Simulation summary

| Formula | System | Functional | Remark | Result |
|---|---|---|---|---|
| bare α-quartz SiO2(0001), closed by siloxane bridges | band of the antisymmetric deformation of CH3 bonded to C (mixed with the scissor of CH2 bonded to C and N; antisymmetric deformation of CH3 bonded to N; 10 modes per cell) at the reacting site after the step Hf(NEtMe)4 → Hf(NEtMe)3* + NEtMe*, 1.4 nm² per periodic cell | r2SCAN+rVV10 | the product may have lower forms | fraction of the band's vibrational character from the assigned motion 57 % |
| vacancy-compensated Ge-doped zinc-blende Al0.67Sc0.33N (Ge on 18.8% and vacancies on 6.25% of cation sites) | cell and ions relaxed to zero stress, single Al20Sc16Ge9N48 SQS cell | HSE06 on r2SCAN+rVV10 geometries | this method missed its lab check | computed bandgap energy (counting any defect levels) 2.71 eV |